Calculated properties

Mg2CdZnSe4 (P-42m)
functional: r2SCAN+D3(BJ)-ATM
remark: without LO-TO splitting
highest phonon wavenumber at q = 0 (without LO–TO splitting): 301 cm^-1

Fr2PdH6 (Fm-3m), at 2 GPa
functional: r2SCAN
remark: without LO-TO splitting
highest phonon wavenumber at q = 0 (without LO–TO splitting): 1985 cm^-1

O3PtSr (Imma), (100) biaxial strain, ε∥ = +2%, ε⊥ = 0
functional: MACE-MPA-0 (machine-learned potential)
remark: without LO-TO splitting
highest phonon wavenumber at q = 0 (without LO–TO splitting): 474 cm^-1

HfP2ScV2 (I4mm)
functional: r2SCAN
remark: without LO-TO splitting
highest phonon wavenumber at q = 0 (without LO–TO splitting): 378 cm^-1

O6SrW2 (C2/m), ε_biax = -1.5% in the (001) plane
functional: HSE06
remark: without LO-TO splitting
highest phonon wavenumber at q = 0 (without LO–TO splitting): 804 cm^-1

BiGeTe3 (R-3)
functional: PET-OMat-S+D3(BJ) (machine-learned potential)
remark: without LO-TO splitting
highest phonon wavenumber at q = 0 (without LO–TO splitting): 276 cm^-1

BeCd2Te5Zn2 (R3m)
functional: PET-OMat-S (machine-learned potential)
remark: without LO-TO splitting
highest phonon wavenumber at q = 0 (without LO–TO splitting): 462 cm^-1

GeNiPtSi (Pmm2), pressure: 7.5 GPa
functional: HSE06
remark: without LO-TO splitting
highest phonon wavenumber at q = 0 (without LO–TO splitting): 422 cm^-1